Relaxed structures from a DFT study of interstitial In near the interface of amorphous Al2O3 on amorphous InGa3Zn2O8

They can include metastable forms and reference structures, such as a clean host or a free molecule. Learned potentials proposed many of the starting structures, and made any amorphous part.

A periodic cell (Al52Ga30In11O158Zn20, charge +3), relaxed in r2SCAN:
271
Lattice="11 0 0 0 11 0 0 0 25.3497" pbc="T T T"
Al 0.639 0.785 0.03
Ga 8.469 4.075 0.331
O 7.934 9.297 0.266
O 0.403 9.931 0.369
In 2.563 3.857 0.452
Zn 7.608 0.241 0.678
O 5.58 7.071 0.709
Zn 3.711 0.636 0.765
Ga 5.562 5.117 0.981
Ga 9.683 9.116 1.012
Ga 3.501 7.273 1.064
O 5.875 3.131 1.191
O 3.708 5.39 1.21
O 9.076 5.561 1.204
In 0.109 6.21 1.285
O 1.608 7.733 1.255
O 9.009 2.863 1.608
O 3.101 2.248 1.683
O 3.404 10.007 1.711
O 0.441 1.049 1.845
Zn 10.939 2.899 1.756
Zn 1.55 9.665 1.992
O 6.289 0.289 2.129
O 9.05 10.58 2.134
O 0.907 4.453 2.28
O 9.94 7.817 2.372
Ga 6.059 2.026 2.617
O 6.055 5.42 2.803
Zn 8.42 6.44 2.845
O 4.007 7.75 2.82
O 7.265 7.98 2.979
Ga 10.344 0.373 3.209
Zn 8.681 3.629 3.326
Ga 5.689 7.19 3.356
In 7.328 9.982 3.438
Ga 2.857 1.969 3.453
Ga 3.944 9.797 3.452
O 0.442 9.836 3.631
O 0.997 6.688 3.84
O 7.308 2.369 3.918
O 4.683 2.48 3.866
Zn 4.799 4.511 3.908
Ga 10.795 8.072 3.99
O 2.928 0.286 4.077
Ga 1.324 4.782 4.062
O 10.015 1.864 4.291
O 8.735 5.213 4.321
Zn 2.832 7.101 4.348
O 5.497 9.754 4.42
O 1.788 2.921 4.551
O 3.151 5.185 4.697
O 8.691 10.651 4.904
O 3.035 8.871 5.029
Ga 8.315 1.481 5.219
O 5.289 7.171 5.181
Zn 1.717 10.329 5.151
Ga 5.461 2.387 5.587
O 5.897 4.188 5.624
O 10.03 7.951 5.612
O 0.53 4.676 5.783
Zn 10.667 2.926 5.867
Ga 4.714 8.806 5.974
O 6.665 1.123 6.148
In 7.783 4.978 6.202
Zn 4.79 5.807 6.39
O 8.732 2.85 6.49
In 2.43 3.827 6.518
Zn 10.741 6.284 6.574
In 9.054 9.489 6.647
O 3.999 2.367 6.73
O 0.619 10.271 6.666
O 4.51 10.414 6.988
O 7.008 9.095 7.146
O 0.922 2.463 7.422
O 1.359 7.011 7.391
Ga 6.29 10.77 7.394
O 9.181 5.715 7.477
O 6.308 5.919 7.64
Zn 1.482 0.61 7.697
O 3.641 5.03 7.741
O 4.216 7.985 7.736
Ga 0.879 8.707 7.705
O 8.75 0.172 8.027
O 10.116 8.766 8.343
In 7.945 2.167 8.405
Ga 4.359 1.856 8.452
Zn 2.868 6.666 8.644
Ga 3.819 9.72 8.636
O 6.043 1.121 8.698
In 6.144 7.756 8.739
O 3.052 0.679 8.892
Ga 5.399 4.754 8.918
O 2.021 9.379 8.945
Ga 0.312 2.707 9.185
O 7.072 3.921 9.158
Zn 8.713 5.085 9.214
O 9.578 3.171 9.459
O 0.168 0.835 9.638
O 5.425 9.626 9.626
O 4.43 3.23 9.671
Ga 9.508 10.901 9.733
O 1.549 3.923 9.812
Ga 9.515 7.803 9.754
O 4.853 6.257 9.904
O 7.786 7.24 9.878
O 10.074 6.171 10.335
Zn 1.771 10.963 10.302
Zn 6.184 0.19 10.536
O 8.097 0.929 10.494
O 2.153 6.862 10.607
Ga 3.009 3.306 10.816
O 9.8 9.382 10.835
In 0.749 5.368 11.174
O 2.863 9.846 11.359
In 8.974 2.612 11.496
O 2.283 1.788 11.585
Zn 7.747 6.311 11.633
Ga 4.367 6.401 11.662
Ga 2.156 8.273 11.82
O 5.118 1.009 11.977
O 10.877 3.441 11.976
O 3.452 4.701 11.987
O 8.18 4.496 12.124
O 6.014 6.981 12.319
Zn 3.425 0.277 12.505
O 10.059 1.011 12.592
Ga 9.881 8.89 12.617
Ga 0.826 1.578 12.801
O 3.469 7.5 12.911
O 8.454 7.77 12.86
O 0.607 8.182 12.917
Ga 5.94 1.98 13.233
O 7.78 2.027 13.34
O 0.536 5.527 13.32
Ga 6.753 8.294 13.441
O 1.743 0.113 13.527
O 5.91 3.771 13.649
Al 10.829 3.985 13.668
Zn 4.05 4.309 13.716
O 6.87 10.188 13.697
Al 7.695 4.177 13.775
Ga 8.779 0.497 13.891
O 9.708 9.911 14.139
O 0.901 2.739 14.231
Al 0.677 6.967 14.26
O 9.329 3.853 14.606
Al 3.75 7.591 14.686
O 7.479 5.669 14.779
O 5.395 1.44 14.981
O 4.259 5.823 15.037
O 5.749 7.786 14.984
O 3.241 9.375 15.076
O 2.12 6.858 15.22
Al 1.854 10.578 15.162
Al 6.4 10.987 15.208
O 10.271 7.27 15.251
O 3.255 3.508 15.358
Al 9.921 9.005 15.642
O 8.053 0.447 15.737
Al 5.921 5.827 15.681
Al 8.678 6.549 15.831
Al 2.628 5.214 15.86
Al 1.294 2.648 15.969
O 2.115 1.055 16.111
Al 4.694 2.744 16.059
O 8.292 8.364 16.065
O 0.512 9.76 16.084
O 1.022 4.444 16.255
Al 9.463 3.586 16.384
O 5.68 9.967 16.39
O 5.723 4.175 16.536
O 10.559 2.211 16.565
Al 6.546 8.395 16.638
Al 4.024 9.502 16.658
O 9.175 5.255 16.96
O 7.946 2.855 17.08
O 6.792 6.61 17.07
O 4.258 7.847 17.126
Al 8.082 1.129 17.385
O 4.3 1.913 17.531
O 2.895 5.427 17.614
O 2.894 10.273 17.668
Al 1.102 9.694 17.808
Al 2.672 1.103 17.924
Al 6.813 3.925 17.907
O 1.609 2.699 17.969
Al 3.01 7.105 18.082
O 1.528 8.009 18.132
O 6.595 0.666 18.227
Al 1.436 4.522 18.188
Al 10.906 1.896 18.36
O 6.924 8.744 18.38
O 10.388 9.13 18.448
O 9.383 0.76 18.526
O 0.954 0.322 18.645
O 0.207 5.787 18.555
O 9.93 3.402 18.816
Al 9.512 5.201 18.799
Al 7.263 7.011 18.794
Al 10.995 7.506 19.02
Al 5.174 1.71 19.093
O 7.59 5.034 19.053
O 5.874 3.357 19.343
Al 6.542 10.238 19.337
O 8.996 6.999 19.378
Al 9.561 10.282 19.499
O 3.458 1.053 19.675
O 3.389 6.921 19.793
O 5.93 6.622 19.945
O 5.042 9.482 20.011
O 1.991 4.361 20.059
O 0.487 2.013 20.339
O 8.015 10.162 20.331
Al 6.151 4.872 20.443
Al 1.093 0.208 20.505
O 5.838 0.827 20.52
Al 4.757 7.82 20.491
O 2.271 9.8 20.625
O 9.837 5.134 20.675
O 0.474 7.521 20.713
Al 3.887 10.649 20.719
Al 3.038 5.549 20.844
In 9.703 3.094 20.916
O 10.539 10.453 20.935
Al 1.604 3.076 21.214
O 4.506 4.636 21.306
Al 8.625 6.428 21.267
Al 1.911 8.249 21.634
Al 0.266 5.921 21.664
O 7.628 7.827 21.689
O 7.34 5.161 21.812
Al 6.772 1.348 21.893
O 8.498 1.881 22.042
O 3.81 8.143 21.964
Al 7.935 9.492 21.976
O 1.995 6.244 22.081
O 1.236 0.557 22.272
O 2.913 2.571 22.293
O 0.448 3.959 22.302
O 4.04 10.974 22.495
O 9.875 6.498 22.629
Al 4.38 3.518 22.709
O 6.863 10.751 22.71
O 5.882 2.571 22.798
Al 10.86 10.36 22.76
O 9.344 9.357 23.033
Al 2.681 0.943 23.12
O 1.052 8.961 23.107
O 5.158 6.17 23.394
Al 6.805 5.726 23.453
Al 4.329 7.655 23.569
Al 5.357 10.585 23.643
Al 9.325 7.71 23.738
Al 9.009 1.856 23.798
O 10.305 0.679 24.043
O 9.469 3.561 24.134
Al 0.197 3.934 24.083
O 5.505 8.916 24.136
O 7.752 7.029 24.24
O 4.231 3.477 24.457
O 2.289 0.531 24.74
O 3 7.88 24.663
O 7.6 1.738 24.801
Al 5.871 2.534 24.774
O 6.836 4.52 24.818
O 5.19 0.816 24.862
O 0.999 5.219 24.928
Al 1.228 8.424 24.852
O 0.818 2.642 25.125
O 10.461 7.752 25.067
Al 6.708 8.103 25.206

A periodic cell (Al52Ga30In11O158Zn20, charge +2, net moment 1 μB), relaxed in r2SCAN:
271
Lattice="11 0 0 0 11 0 0 0 25.3497" pbc="T T T"
Al 0.639 0.783 0.033
O 7.948 9.295 0.245
Ga 8.473 4.084 0.326
O 0.409 9.93 0.361
In 2.555 3.853 0.463
Zn 7.632 0.244 0.68
O 5.57 7.062 0.679
Zn 3.715 0.627 0.769
Ga 5.555 5.111 0.981
Ga 9.691 9.114 1.012
Ga 3.502 7.275 1.062
O 5.873 3.127 1.185
O 3.703 5.391 1.201
O 9.084 5.573 1.184
O 1.613 7.737 1.248
In 0.12 6.208 1.292
O 9.01 2.863 1.589
O 3.103 2.239 1.678
O 3.415 9.986 1.694
O 0.439 1.037 1.846
Zn 10.936 2.885 1.774
Zn 1.555 9.674 1.993
O 6.294 0.281 2.109
O 9.058 10.582 2.117
O 0.922 4.44 2.263
O 9.946 7.816 2.369
Ga 6.062 2.017 2.611
O 6.057 5.418 2.793
Zn 8.423 6.438 2.837
O 4.016 7.741 2.817
O 7.261 7.982 2.924
Ga 10.341 0.361 3.227
Zn 8.701 3.609 3.33
Ga 5.7 7.186 3.359
Ga 3.952 9.777 3.442
In 7.338 9.979 3.43
Ga 2.865 1.96 3.452
O 0.452 9.827 3.631
O 1.013 6.681 3.808
O 7.32 2.356 3.9
O 4.689 2.467 3.861
Zn 4.816 4.499 3.915
Ga 10.807 8.061 3.989
O 2.93 0.267 4.053
Ga 1.338 4.773 4.051
O 10.015 1.885 4.27
O 8.738 5.211 4.302
Zn 2.842 7.095 4.359
O 5.511 9.74 4.401
O 1.794 2.916 4.54
O 3.161 5.182 4.686
O 8.732 10.651 4.875
O 3.063 8.862 5.032
Ga 8.316 1.476 5.216
O 5.319 7.16 5.18
Zn 1.738 10.312 5.154
Ga 5.459 2.366 5.591
O 5.905 4.169 5.618
O 10.041 7.934 5.607
O 0.536 4.68 5.765
Zn 10.665 2.932 5.866
Ga 4.759 8.806 5.975
O 6.668 1.094 6.122
In 7.796 4.976 6.192
Zn 4.811 5.796 6.389
O 8.73 2.848 6.483
In 2.433 3.83 6.52
Zn 10.755 6.277 6.585
In 9.058 9.473 6.636
O 3.988 2.351 6.72
O 0.636 10.261 6.668
O 4.544 10.413 6.987
O 7.004 9.067 7.112
O 0.919 2.47 7.412
O 1.369 7.006 7.403
Ga 6.333 10.763 7.416
O 9.194 5.704 7.477
O 6.33 5.898 7.636
Zn 1.489 0.626 7.675
O 3.656 5.024 7.736
O 4.239 7.98 7.726
Ga 0.889 8.705 7.719
O 8.692 0.151 8.023
O 10.122 8.775 8.35
Ga 4.357 1.846 8.444
In 7.947 2.187 8.412
Zn 2.899 6.67 8.628
Ga 3.838 9.716 8.624
O 6.047 1.132 8.694
In 6.165 7.741 8.736
O 3.053 0.661 8.883
Ga 5.416 4.741 8.927
O 2.047 9.34 8.964
Ga 0.315 2.705 9.181
O 7.086 3.928 9.214
Zn 8.727 5.104 9.225
O 9.586 3.181 9.459
O 0.159 0.824 9.621
O 5.451 9.625 9.614
O 4.434 3.218 9.669
Ga 9.492 10.895 9.724
O 1.56 3.919 9.807
Ga 9.534 7.799 9.764
O 4.872 6.251 9.894
O 7.811 7.197 9.875
O 10.139 6.179 10.324
Zn 1.762 10.941 10.281
Zn 6.189 0.198 10.534
O 8.097 0.936 10.502
O 2.26 6.861 10.659
Ga 3.014 3.292 10.813
O 9.785 9.379 10.846
In 0.796 5.368 11.18
O 2.865 9.859 11.372
In 8.964 2.632 11.487
O 2.273 1.783 11.584
Zn 7.679 6.307 11.639
Ga 4.277 6.431 11.623
Ga 2.148 8.302 11.855
O 5.115 1.02 11.979
O 10.878 3.444 11.979
O 3.426 4.696 11.989
O 8.177 4.512 12.145
O 5.952 7.013 12.296
Zn 3.415 0.299 12.504
O 10.043 1.029 12.605
Ga 9.848 8.877 12.621
Ga 0.814 1.587 12.794
O 8.416 7.763 12.874
O 0.589 8.185 12.93
O 3.438 7.512 12.957
Ga 5.929 1.991 13.236
O 0.56 5.524 13.336
O 7.771 2.053 13.37
Ga 6.707 8.307 13.421
O 1.727 0.119 13.532
O 5.898 3.779 13.676
Al 10.83 3.989 13.665
Zn 4.043 4.327 13.712
O 6.848 10.194 13.703
Al 7.694 4.163 13.789
Ga 8.774 0.511 13.894
O 9.687 9.911 14.141
O 0.895 2.74 14.237
Al 0.681 6.969 14.267
O 9.338 3.867 14.619
Al 3.739 7.595 14.718
O 7.472 5.66 14.793
O 5.386 1.446 14.991
O 5.741 7.783 14.992
O 4.245 5.822 15.057
O 3.228 9.385 15.095
O 10.267 7.271 15.248
Al 1.842 10.584 15.161
Al 6.39 10.993 15.213
O 2.106 6.864 15.257
O 3.24 3.511 15.37
Al 9.913 9.005 15.638
O 8.045 0.446 15.745
Al 5.913 5.826 15.684
Al 8.678 6.548 15.821
Al 2.617 5.213 15.871
Al 1.296 2.65 15.968
O 2.11 1.053 16.122
Al 4.686 2.749 16.06
O 8.292 8.357 16.08
O 0.501 9.765 16.09
O 1.009 4.443 16.273
Al 9.476 3.596 16.392
O 5.675 9.969 16.397
O 5.715 4.175 16.546
O 10.559 2.209 16.572
Al 6.544 8.395 16.635
Al 4.017 9.512 16.669
O 9.172 5.265 16.967
O 7.952 2.864 17.084
O 6.771 6.611 17.081
O 4.239 7.851 17.122
Al 8.08 1.137 17.385
O 4.295 1.917 17.536
O 2.886 5.426 17.626
O 2.891 10.277 17.689
Al 1.095 9.701 17.812
Al 2.668 1.107 17.93
Al 6.814 3.93 17.907
O 1.608 2.7 17.978
Al 2.996 7.107 18.082
O 1.518 8.016 18.138
O 6.593 0.672 18.229
Al 1.425 4.522 18.196
Al 10.905 1.901 18.363
O 6.917 8.748 18.382
O 9.378 0.771 18.534
O 10.382 9.139 18.458
O 0.203 5.797 18.562
O 0.947 0.326 18.651
O 9.939 3.413 18.817
Al 9.509 5.21 18.802
Al 7.256 7.015 18.794
Al 10.987 7.515 19.026
Al 5.172 1.715 19.095
O 7.589 5.037 19.056
O 5.876 3.358 19.345
Al 6.539 10.242 19.337
O 8.99 7.005 19.38
Al 9.559 10.293 19.505
O 3.455 1.059 19.682
O 3.382 6.929 19.794
O 5.922 6.621 19.943
O 5.037 9.485 20.009
O 1.984 4.364 20.063
O 0.482 2.018 20.345
O 8.011 10.166 20.331
Al 6.147 4.873 20.443
Al 1.091 0.213 20.51
O 5.835 0.828 20.519
Al 4.755 7.823 20.492
O 2.267 9.802 20.626
O 9.833 5.141 20.677
O 0.469 7.527 20.718
Al 3.882 10.65 20.72
Al 3.033 5.553 20.842
In 9.7 3.102 20.921
O 10.536 10.462 20.94
Al 1.6 3.08 21.219
O 4.499 4.635 21.297
Al 8.618 6.435 21.268
Al 1.91 8.251 21.636
Al 0.261 5.927 21.67
O 7.612 7.832 21.676
O 7.337 5.163 21.81
Al 6.768 1.35 21.893
O 8.496 1.88 22.037
O 3.81 8.147 21.965
Al 7.929 9.492 21.976
O 1.992 6.249 22.079
O 1.238 0.561 22.274
O 2.912 2.575 22.294
O 0.445 3.966 22.302
O 4.038 10.974 22.492
O 9.866 6.506 22.628
Al 4.377 3.526 22.71
O 6.858 10.752 22.705
O 5.879 2.578 22.789
Al 10.859 10.361 22.765
O 9.342 9.353 23.024
Al 2.683 0.947 23.124
O 1.052 8.964 23.105
O 5.154 6.165 23.369
Al 6.8 5.724 23.453
Al 4.334 7.652 23.569
Al 5.354 10.584 23.642
Al 9.323 7.713 23.747
Al 9.008 1.856 23.795
O 10.302 0.677 24.04
O 9.466 3.562 24.121
Al 0.196 3.932 24.086
O 5.509 8.916 24.132
O 7.746 7.03 24.231
O 4.229 3.481 24.456
O 2.289 0.529 24.74
O 3 7.877 24.654
O 5.177 0.822 24.848
O 7.593 1.729 24.786
Al 5.868 2.535 24.772
O 6.835 4.516 24.81
O 0.997 5.221 24.921
Al 1.232 8.424 24.852
O 0.815 2.636 25.119
O 10.468 7.751 25.063
Al 6.711 8.105 25.211

A periodic cell (Al52Ga30In11O158Zn20, charge +3), relaxed in HSE06:
271
Lattice="11 0 0 0 11 0 0 0 25.3497" pbc="T T T"
Al 0.634 0.78 0.011
Ga 8.475 4.095 0.32
O 7.936 9.287 0.258
In 2.574 3.852 0.428
O 0.396 9.925 0.356
Zn 7.601 0.225 0.67
Zn 3.696 0.645 0.75
O 5.583 7.074 0.679
Ga 5.566 5.124 0.959
Ga 3.503 7.266 1.038
Ga 9.68 9.104 1.008
O 5.879 3.127 1.176
O 3.713 5.389 1.16
O 9.08 5.58 1.187
O 1.606 7.722 1.23
In 0.107 6.207 1.263
O 9.018 2.895 1.599
O 3.087 2.26 1.68
Zn 10.953 2.907 1.725
O 3.389 10.038 1.732
O 0.424 1.051 1.816
Zn 1.543 9.65 1.973
O 6.308 0.293 2.136
O 9.051 10.563 2.137
O 0.884 4.473 2.288
O 9.956 7.814 2.369
Ga 6.077 2.031 2.607
O 6.043 5.436 2.776
Zn 8.424 6.446 2.838
O 4.013 7.758 2.78
O 7.266 7.987 2.979
Ga 10.348 0.378 3.183
Zn 8.68 3.625 3.328
Ga 5.687 7.203 3.334
In 7.331 9.98 3.441
Ga 2.874 1.981 3.453
Ga 3.944 9.829 3.458
O 0.441 9.842 3.62
O 7.32 2.359 3.914
O 4.701 2.485 3.854
Zn 4.817 4.515 3.903
O 1.009 6.705 3.857
Ga 10.801 8.079 3.991
O 2.936 0.31 4.097
Ga 1.333 4.798 4.059
O 10.021 1.839 4.297
O 8.711 5.214 4.316
Zn 2.856 7.106 4.306
O 5.5 9.747 4.408
O 1.807 2.938 4.544
O 3.162 5.189 4.678
O 8.663 10.639 4.922
O 3.041 8.879 5
Zn 1.712 10.317 5.136
Ga 8.32 1.472 5.22
O 5.263 7.175 5.153
Ga 5.466 2.391 5.58
O 5.913 4.187 5.615
O 10.051 7.977 5.619
O 0.547 4.68 5.777
Zn 10.667 2.936 5.874
Ga 4.702 8.806 5.957
O 6.663 1.129 6.143
In 7.788 4.968 6.199
Zn 4.805 5.809 6.379
O 8.736 2.838 6.489
In 2.441 3.825 6.5
Zn 10.757 6.292 6.579
O 4.014 2.375 6.728
In 9.061 9.493 6.66
O 0.662 10.272 6.687
O 4.526 10.405 6.981
O 7.037 9.108 7.181
O 0.933 2.486 7.436
O 1.342 7.024 7.45
Ga 6.298 10.774 7.381
O 9.19 5.693 7.454
O 6.313 5.928 7.628
Zn 1.487 0.636 7.706
O 3.641 5.026 7.716
O 4.232 7.99 7.719
Ga 0.884 8.725 7.744
O 8.775 0.19 8.033
Ga 4.377 1.855 8.446
In 7.962 2.169 8.414
O 10.115 8.787 8.365
Zn 2.89 6.665 8.632
Ga 3.838 9.718 8.626
O 6.059 1.115 8.693
In 6.149 7.754 8.736
O 3.074 0.675 8.881
Ga 5.404 4.759 8.905
O 2.053 9.368 8.97
O 7.075 3.922 9.115
Ga 0.318 2.719 9.197
Zn 8.726 5.1 9.202
O 9.584 3.176 9.472
O 0.185 0.843 9.643
O 5.431 9.618 9.627
O 4.426 3.236 9.652
Ga 9.523 10.912 9.735
O 1.549 3.927 9.845
Ga 9.504 7.813 9.769
O 4.845 6.255 9.886
O 7.792 7.195 9.864
O 10.116 6.195 10.316
Zn 1.806 10.972 10.301
Zn 6.196 0.194 10.539
O 8.127 0.949 10.503
O 2.225 6.848 10.685
Ga 3.023 3.308 10.82
O 9.761 9.388 10.851
In 0.752 5.38 11.187
O 2.842 9.847 11.402
In 8.992 2.624 11.511
O 2.3 1.791 11.592
Zn 7.678 6.308 11.646
Ga 4.279 6.412 11.633
Ga 2.145 8.285 11.883
O 5.139 1.029 11.981
O 10.873 3.474 11.985
O 3.473 4.68 11.998
O 8.16 4.49 12.133
O 5.944 6.978 12.307
Zn 3.457 0.27 12.519
O 10.108 1.057 12.643
Ga 9.827 8.877 12.629
Ga 0.877 1.593 12.829
O 8.395 7.771 12.859
O 0.569 8.188 12.935
O 3.444 7.498 12.963
Ga 5.967 1.957 13.261
O 7.804 2.011 13.349
O 0.539 5.538 13.328
Ga 6.678 8.279 13.434
O 1.781 0.136 13.565
O 5.928 3.743 13.688
Al 10.831 3.997 13.676
Zn 4.081 4.316 13.73
O 6.736 10.131 13.703
Al 7.698 4.18 13.79
Ga 8.873 0.582 13.962
O 9.656 9.916 14.141
O 0.913 2.764 14.243
Al 0.668 6.969 14.276
O 9.333 3.857 14.617
Al 3.733 7.574 14.732
O 7.473 5.664 14.796
O 5.4 1.426 14.998
O 5.737 7.747 15.015
O 4.243 5.808 15.065
O 3.232 9.363 15.1
O 2.1 6.841 15.249
O 10.25 7.272 15.246
Al 1.861 10.574 15.188
Al 6.387 10.954 15.206
O 3.253 3.5 15.372
Al 9.906 9.002 15.635
O 8.043 0.446 15.731
Al 5.913 5.83 15.695
Al 8.661 6.55 15.845
Al 2.621 5.197 15.877
Al 1.298 2.649 15.979
O 2.104 1.054 16.13
Al 4.696 2.74 16.066
O 8.29 8.361 16.086
O 0.494 9.76 16.081
O 1.011 4.435 16.275
Al 9.475 3.595 16.4
O 5.675 9.95 16.411
O 5.721 4.172 16.549
O 10.556 2.205 16.558
Al 6.547 8.384 16.648
Al 4.018 9.488 16.674
O 9.175 5.26 16.969
O 7.951 2.859 17.084
O 6.798 6.603 17.083
O 4.229 7.829 17.125
Al 8.076 1.133 17.381
O 4.296 1.908 17.536
O 2.878 5.415 17.629
O 2.877 10.266 17.664
Al 1.087 9.69 17.808
Al 2.67 1.097 17.929
Al 6.815 3.925 17.91
O 1.601 2.692 17.977
Al 2.982 7.093 18.082
O 1.511 8.008 18.134
O 6.596 0.663 18.223
Al 1.421 4.513 18.198
Al 10.905 1.891 18.351
O 6.913 8.733 18.391
O 9.381 0.761 18.514
O 10.382 9.128 18.455
O 0.945 0.316 18.648
O 0.202 5.786 18.567
O 9.938 3.402 18.809
Al 9.509 5.201 18.804
Al 7.261 7.006 18.805
Al 10.985 7.505 19.025
Al 5.177 1.706 19.091
O 7.586 5.032 19.061
O 5.877 3.354 19.344
Al 6.538 10.239 19.336
O 8.994 6.989 19.38
Al 9.562 10.289 19.493
O 3.462 1.041 19.672
O 3.381 6.915 19.79
O 5.922 6.617 19.949
O 5.037 9.48 20.008
O 1.985 4.357 20.065
O 0.484 2.011 20.34
O 8.016 10.165 20.321
Al 6.146 4.87 20.443
Al 1.087 0.203 20.501
O 5.848 0.825 20.511
Al 4.747 7.817 20.479
O 2.262 9.795 20.622
O 9.83 5.12 20.677
O 0.469 7.516 20.712
Al 3.875 10.636 20.712
Al 3.034 5.545 20.844
In 9.713 3.086 20.904
O 10.532 10.459 20.933
Al 1.601 3.071 21.213
O 4.501 4.628 21.305
Al 8.624 6.419 21.264
Al 1.905 8.241 21.628
Al 0.263 5.916 21.653
O 7.644 7.828 21.676
O 7.331 5.165 21.81
Al 6.781 1.344 21.882
O 8.5 1.897 22.033
O 3.802 8.142 21.952
Al 7.942 9.491 21.962
O 1.988 6.242 22.073
O 1.235 0.551 22.262
O 2.91 2.561 22.285
O 0.446 3.952 22.297
O 4.041 10.973 22.482
O 9.875 6.491 22.62
Al 4.383 3.497 22.695
O 6.87 10.75 22.696
O 5.885 2.558 22.789
Al 10.86 10.358 22.754
O 9.345 9.359 23.023
Al 2.679 0.933 23.107
O 1.047 8.957 23.097
Al 6.797 5.735 23.443
O 5.157 6.186 23.378
Al 4.329 7.667 23.557
Al 5.361 10.591 23.624
Al 9.326 7.71 23.719
Al 9.007 1.858 23.79
O 10.303 0.681 24.028
O 9.474 3.556 24.135
Al 0.199 3.925 24.074
O 5.508 8.924 24.116
O 7.753 7.033 24.218
O 4.235 3.463 24.44
O 2.283 0.525 24.724
O 3.002 7.897 24.652
O 7.599 1.727 24.79
Al 5.872 2.522 24.765
O 6.838 4.534 24.814
Al 1.223 8.424 24.84
O 5.188 0.808 24.852
O 1.001 5.198 24.928
O 0.829 2.636 25.108
O 10.458 7.752 25.053
Al 6.709 8.104 25.181
